Ca2Mg4Se3S3 (P2/c), 2 + 2 superlattice; HSE; mean distance from S to its 6 nearest neighbours 2.711 Å; mean distance from Se to its 6 nearest neighbours 2.787 Å
monoclinic Sr2BaTeS2 (Cc); HSE; mean distance from S to its 6 nearest neighbours 3.152 Å